{"compound": "amorphous oxide with a metal composition of In:Ga:Zn = 1:3:2", "system": "In atom (bonded to 5 O; 3.90 Å from the defect) at interstitial H (charge -1; as H on metal; nearest metals In at 1.7 Å, Zn at 1.9 Å, Ga at 2.3 Å, Ga at 2.9 Å and In at 3.3 Å)", "method": "LAK on r2SCAN geometries", "remark": "such values missed their lab check, which had only other elements; a learned potential made the glass; usually not the lowest form at this charge; the sign means little, as η is near 1", "¹¹⁵In nuclear quadrupole coupling constant (C_Q) [MHz]": -195}
{"compound": "theta-Al2O3", "system": "N_O, charge +2, spin 1/2, on the O site with 3 Al at a mean 1.83 Å, about C1 symmetry, nucleus: O with 4 Al at 1.81 to 2.10 Å, 3.01 Å from the atom with the most spin", "method": "HSE06 hybrid DFT", "isotropic part of the ¹⁷O hyperfine tensor [MHz]": -3.44, "¹⁷O axial hyperfine parameter b with A∥ = a + 2b [MHz]": -2.14, "CQ(¹⁷O) [MHz]": -1.13, "asymmetry parameter of the electric-field-gradient (EFG) tensor": 0.61, "spin-up minus spin-down electron count in the atom's Voronoi cell [electrons]": 0.012, "atomic p spin population ρp (PAW sphere) [electrons]": 0.009}
{"compound": "gaseous WFCl3", "system": "name: trichlorofluorotungsten", "method": "ωB97M-V//ωB97X-D3(BJ)", "proportion of W 5d character in the extra electron's orbital in the optimised anion structure [%]": 75, "proportion of Cl 3p character in the extra electron's orbital in the optimised anion structure [%]": 13, "proportion of F 2p character in the extra electron's orbital in the optimised anion structure [%]": 9, "RMS radius of the excess-electron orbital in the relaxed anion [angstrom]": 1.5}
{"compound": "polar orthorhombic (Pca21) ZrO2 with Ce on 12.5% of the cation sites", "system": "(111) film at 0% biaxial strain, one quasi-random Zr28Ce4O64 cell", "method": "r2SCAN+rVV10", "crystal volume per cation-sublattice site [Å^3]": 34.90, "mean polar displacement of the anions from their fluorite sites [angstrom]": 0.263, "mean in-plane stress (tensile positive) [GPa]": 0.3}
{"compound": "cyclo[C(CHCH3)CHCHCHCH] adsorbed on Ru(0001)", "method": "detailed balance with unit sticking on rev-vdW-DF2", "remark": "this method missed its lab check on binding energies", "log10 of the rate constant for desorption in s⁻¹ at 200 °C": -20.9, "log10 of the rate constant for desorption in s⁻¹ at 300 °C": -14.0, "log10 of the rate constant for desorption in s⁻¹ at 400 °C": -9.1}
{"compound": "H-covered Si(001)-2×1, strained by +1.5% in its plane", "system": "reaction Si2H6(g) + H* → SiH3* + SiH4(g) (exchange with a surface group; the molecule's Si atom gives one of its own H atoms to the leaving group, and takes the surface's) at a surface Si atom, 2.44 nm² cell", "method": "r2SCAN+rVV10", "lower bound on the magnitude of the imaginary frequency at the transition state [1/cm]": 51}
{"compound": "C", "space_group": "No. 227", "system": "relaxed [100] tensile loading at a fixed hydrostatic pressure of 8 GPa, with the pressurized crystal as the stress and strain reference", "method": "r2SCAN meta-GGA", "σ_true at 15% tensile strain [GPa]": 143.5, "σ_true at 17.5% tensile strain [GPa]": 161.1, "σ_true at 20% tensile strain [GPa]": 176.5, "σ_true at 22.5% tensile strain [GPa]": 190.1, "σ_true at 25% tensile strain [GPa]": 201.8, "σ_true at 27.5% tensile strain [GPa]": 211.4}
{"compound": "amorphous InGaZnO4 with a surface OH density of 6.9 nm⁻²", "system": "Hf atom (in Cl2Hf; bonded to 2 Cl, and to 2 O of the surface) of the adsorbed product of the step O-H* + O-HfCl3* → (O)2HfCl2* + HCl (earlier: HfCl4 binds at O-H and loses Cl as HCl), areal coverage of 0.86 per square nanometer", "method": "r2SCAN+rVV10", "remark": "one small patch, and a learned potential made the glass; the surface is metastable, as it has a lower form; the product may have lower forms", "minimum bond distance r_min(Hf–Cl) [angstrom]": 2.35, "longest Hf–Cl bond length [angstrom]": 2.37, "shortest Hf–O_surf bond distance [angstrom]": 1.86, "largest Hf(adsorbate)–O(surface) bond distance [angstrom]": 1.93, "z − z(top heavy atom of the adsorbate-free surface) [angstrom]": 1.1}
{"compound": "the reaction CH3C* → CH3* + C* on Si-terminated NbSi2(10-12)", "method": "harmonic transition-state theory on optB88-vdW//rev-vdW-DF2", "remark": "the same calculation in rev-vdW-DF2 missed its lab check on barriers; the surface itself rearranges", "log10(k1/s⁻¹), forward step, T = 200 °C": -8.7, "log10(k1/s⁻¹), forward step, T = 300 °C": -4.8, "log10(k1/s⁻¹), forward step, T = 400 °C": -2.1, "lg(k_rev/s⁻¹) at 300 °C, site-normalised, unit coverages": -2.4}
{"compound": "Al3Pt2", "space_group": "No. 164", "system": "grain-boundary-free, perfectly rough surfaces (p = 0), orientationally averaged", "method": "r2SCAN + SOC + a Boltzmann size-effect model", "remark": "not checked against measurements; its bulk resistivity comes from a calculation that missed its lab check", "film resistivity ρ at t = 5 nm, T = 295 K [μΩ·cm]": 25.2, "film resistivity ρ at t = 10 nm, T = 295 K [μΩ·cm]": 17.1, "film resistivity ρ at t = 20 nm, T = 295 K [μΩ·cm]": 12.5, "film resistivity ρ at t = 50 nm, T = 295 K [μΩ·cm]": 9.42}
{"compound": "gas-phase dissociative electron attachment e⁻ + Me2NNH2 → CH3N(CH2)NH2⁻ (as loosely held pieces) + H", "system": "parent molecule: 1,1-dimethylhydrazine", "method": "PBE0-D3(BJ)//ωB97X-D3(BJ)", "remark": "not checked against measurements", "Eth (thermochemical, 0 K) [eV]": 2.88}
{"compound": "phosphorus–rhenium neutral-atom pair in isolation", "system": "lowest-energy electronic solution found, vs. two non-interacting atoms", "method": "scalar-relativistic PBE0", "remark": "not checked against measurements; lacks spin-orbit coupling, which matters here", "pair potential V(r) at r = 1.5 Å [eV]": 8.883, "pair potential V(r) at r = 1.6 Å [eV]": 3.495, "pair potential V(r) at r = 1.8 Å [eV]": -1.806, "pair potential V(r) at r = 2 Å [eV]": -3.182}
{"compound": "GaN", "system": "Sb_N, N↑ − N↓ equivalent to 2 μB at q = +2 and 1 μB at q = +1", "method": "HISS", "remark": "the spin is unsure; such values missed their lab check", "energy released on relaxing charge state +2 from the equilibrium geometry of charge state +1 to its own [eV]": 0.52, "Huang-Rhys parameter for charge state +2, from the relaxed geometry of charge state +1": 14, "ħΩ (charge +2, +2/+1 configuration coordinate) [meV]": 30, "energy released on relaxing charge state +1 from the equilibrium geometry of charge state +2 to its own [eV]": 0.58, "Huang-Rhys parameter for charge state +1, from the relaxed geometry of charge state +2": 15, "ħΩ (charge +1, +2/+1 configuration coordinate) [meV]": 34}
{"compound": "RhF → Rh + F (gas phase)", "method": "CCSD(T)//ωB97X-D3(BJ)", "remark": "not checked against measurements; a ground state's spin is unsure; an atom's spin-orbit lowering may be too small", "bond cleavage energy at 0 K [eV]": 3.95}
{"compound": "SrHg2", "space_group": "Imma", "system": "r2SCAN structure, axes a < b < c", "method": "DFT (PBEsol)", "Sharvin conductance per unit area through the (111) plane [×10¹⁵ S/m²]": 0.455}
{"compound": "one H2 molecule on free-standing monolayer 1H-WSe2 with one Se vacancy in the upper face", "system": "in its physisorption well on the upper side", "method": "r2SCAN+rVV10", "remark": "the molecule can also react with the sheet", "calculated Γ–Γ electronic gap with 80 membrane atoms per supercell [eV]": 1.34}
{"compound": "bixbyite In2O3", "space_group": "Ia-3", "system": "interstitial Ru", "method": "r2SCAN meta-GGA", "ruthenium Bader net charge at a total defect charge of +5 [e]": 1.94, "ruthenium Bader net charge at a total defect charge of +4 [e]": 1.67, "ruthenium Bader net charge at a total defect charge of +3 [e]": 1.33, "ruthenium Bader net charge at a total defect charge of +2 [e]": 0.96}
{"compound": "gaseous Si(O)HMe⁺", "system": "doublet, cation of: hydrido(methyl)oxosilicon", "method": "ωB97X-D3(BJ)", "remark": "the ion is at best metastable", "E_ZPE [eV]": 1.276, "lowest vibrational frequency in the harmonic approximation [1/cm]": 74, "maximum harmonic wavenumber ν̃_max [1/cm]": 3173}
{"compound": "a-InZnO (In:Zn = 1:1)", "system": "O atom (bonded to 4 Zn at 1.91 to 2.10 Å), sample 2, generated by quenching, no defect introduced", "method": "r2SCAN meta-GGA", "remark": "such values missed their lab check; a learned potential made the glass; the sign means little, as η is near 1", "¹⁷O C_Q [MHz]": 1.88, "EFG tensor asymmetry": 0.97}
{"compound": "gas-phase dissociative ionization e⁻ + SnMe → Sn⁺ + CH3 + 2 e⁻", "method": "ωB97M-V//ωB97X-D3(BJ)", "remark": "not checked against measurements", "Eth (thermochemical, 0 K) [eV]": 9.30}
{"compound": "Rh2Si", "space_group": "Pnma", "system": "jump of one host Rh atom into a neighboring Rh vacancy, 2.8 Å jump with fractional vector -0.18, -0.5, -0.23, from the 4c Rh site whose nearest neighbor is Si at 2.47 Å to the 4c Rh site whose nearest neighbor is Si at 2.39 Å", "method": "RPBE", "remark": "not checked against measurements", "migration energy Em [eV]": 1.37, "migration energy of the reverse jump, Em,rev [eV]": 1.40}
{"compound": "surface of dried amorphous SiO2, with exposed Si atoms under strain and 1.4 free OH per square nanometre", "system": "C atom (bonded to 2 C and S) of intact adsorbed PhSH, areal coverage of 0.69 per square nanometer", "method": "HSE06 ΔSCF on r2SCAN+rVV10 geometries", "remark": "not checked against measurements; one small patch, and a learned potential made the glass; the surface is metastable, as it has a lower form", "core-level C 1s binding-energy shift (relative to C bonded to 2 C and S in gaseous PhSH) [eV]": 0.60}
{"compound": "gas-phase dissociative ionization e⁻ + GaCl(OEt) → Ga(OEt)⁺ + Cl + 2 e⁻", "method": "PBE0-D3(BJ)//ωB97X-D3(BJ)", "remark": "not checked against measurements", "Eth (thermochemical, 0 K) [eV]": 10.95}
{"compound": "gas-phase reaction SbMe3 + HF → SbMe2F + CH4", "method": "transition-state theory on ωB97M-V//PBE0-D3(BJ)", "remark": "not checked against measurements; the barrier from the reactants' complex may be much higher", "log10 of the reaction frequency per molecule (s⁻¹) in 100 Pa of co-reactant at 200 °C": -10.7, "log10 of the reaction frequency per molecule (s⁻¹) in 100 Pa of co-reactant at 300 °C": -8.2, "log10 of the reaction frequency per molecule (s⁻¹) in 100 Pa of co-reactant at 400 °C": -6.5}